DFT results

Zn(SH)2 (space group Fdd2) by DFT-HSE06 => cell volume per atom 18.1 Å3/atom
AlTeF7 (space group C2/m) by r2SCAN+rVV10 => cell volume per atom 15.5 Å3/atom
SnSb2I2 (space group P-3m1) by r2SCAN+rVV10 => cell volume per atom 38.0 Å3/atom
La3MnW5ReO24 (space group P1) by HSEsol => cell volume per atom 14.4 Å3/atom
Na2Sb2HTe2O12F (space group Imm2) by HSEsol => cell volume per atom 12.8 Å3/atom
CoSbTe (space group P21/c) by DFT-r2SCAN => cell volume per atom 20.9 Å3/atom
Zr5AgIn3 (space group P63/mcm) by DFT-r2SCAN => cell volume per atom 21.9 Å3/atom
Y18FeMo5O36 (space group P-3) by r2SCAN+U => cell volume per atom 14.1 Å3/atom